Calculated properties

triclinic CuGaSnZr (No. 2) by PBEsol => length of lattice vector a 4.005 Å, lattice parameter b 4.038 Å, lattice parameter c 4.304 Å, crystal density 8.188 g/cc, average nearest-neighbour interatomic distance 2.843 Å, mean separation ⟨d⟩ between copper and its 12 closest neighbors 2.911 Å
tetragonal HfO8PbZr2 (No. 121), at p = 2.5 GPa by r²SCAN => length of lattice vector a 5.119 Å, lattice parameter c 10.55 Å, crystal density 8.362 g/cc, average nearest-neighbour interatomic distance 2.077 Å, shortest O nearest-neighbour distance 2.074 Å, distance from oxygen to the furthest atom in its first coordination sphere 2.103 Å
Sr2CdO3 (I4/mmm) by PBEsol => length of lattice vector a 3.556 Å, lattice parameter c 14.73 Å, crystal density 5.987 g/cc, average nearest-neighbour interatomic distance 2.362 Å, shortest Cd nearest-neighbour distance 2.359 Å, distance from cadmium to the furthest atom in its first coordination sphere 2.514 Å
rhombohedral Cl3InK (No. 146), (0001) biaxial strain, ε = +0.5% by r²SCAN => length of lattice vector a 7.610 Å, lattice parameter c 18.99 Å, crystal density 2.723 g/cc, average nearest-neighbour interatomic distance 2.711 Å, shortest Cl nearest-neighbour distance 2.525 Å, distance from chlorine to the furthest atom in its first coordination sphere 2.566 Å
tetragonal Br4HgLi2 (No. 121), at p = 1 GPa by r²SCAN => length of lattice vector a 5.787 Å, lattice parameter c 11.46 Å, crystal density 4.621 g/cc, average nearest-neighbour interatomic distance 2.515 Å, shortest Li nearest-neighbour distance 2.493 Å, distance from lithium to the furthest atom in its first coordination sphere 2.493 Å
tetragonal Ir2PdTi3 (No. 123) by r²SCAN => length of lattice vector a 2.899 Å, lattice parameter c 10.77 Å, crystal density 11.64 g/cc, average nearest-neighbour interatomic distance 2.705 Å
trigonal ordered Mg0.375Hg0.125Zn0.5Te (No. 156) by r²SCAN => length of lattice vector a 4.443 Å, lattice parameter c 29.37 Å, crystal density 5.147 g/cc, average nearest-neighbour interatomic distance 2.698 Å
monoclinic H2HfS2 (No. 12) by r2SCAN+D3(BJ) => length of lattice vector a 6.290 Å, lattice parameter b 3.635 Å, crystal density 4.235 g/cc, average nearest-neighbour interatomic distance 1.822 Å, mean separation ⟨d⟩ between sulfur and its 4 closest neighbors 2.676 Å